YPtNi [P-62m], (10-10) surface, 17.6 Å film; r²SCAN+rVV10; N(E) within ~0.2 eV of E_F 0.617 states/eV per atom
MgNi5 [Cmmm]; PET-OMat-S (machine-learned potential); VRH shear modulus G 74.37 GPa; E_VRH 192.3 GPa; Poisson's ratio (Voigt–Reuss–Hill average) 0.293; longitudinal acoustic velocity (polycrystalline average) 5.778 km s⁻¹; transverse wave speed c_T in a polycrystalline solid 3.127 km s⁻¹; Θ_D (elastic) 459.5 K
Hf6NiTe2 [P31m], Te-site Br, 1 of 6 replaced; optB88-vdW; N(E) within ~0.4 eV of E_F 0.681 states/eV per atom
NiPd5Fe2 [I4/mmm]; PBEsol+DMFT; largest long-lived d-shell local moment in the paramagnetic state 2.941 Bohr magnetons; largest instantaneous d-shell moment m_inst 3.057 Bohr magnetons
SrAg2Zn2 [P4/nmm], (100) surface plane, d_slab = 6.7 Å; r2SCAN; mean nearest-neighbor separation 2.727 angstrom; z_max − z_min of the slab's atomic positions 4.698 angstrom; shortest interatomic distance d_min 2.510 angstrom
Fr2AsOF5 [I4mm], neutral Fr vacancy, periodic cell with 36 atoms; optB88-vdW (remark: doubtful: the moment doesn't fit the electron count, so bands are partly filled on this k-mesh); net magnetic moment of the simulation cell (spin only) 0.667 Bohr magnetons; largest single-site spin moment (m_max) 0.236 Bohr magnetons
NbNi2 [Cmcm], (110) surface plane, d_slab = 7.7 Å; r2SCAN; N(E) within ~0.2 eV of E_F 0.545 states/eV per atom
CoVO4 [Cmcm]; evGW0@r²SCAN; calculated widest gap in the density of states around E_F 2.494 eV; calculated occupied-unoccupied gap 2.494 eV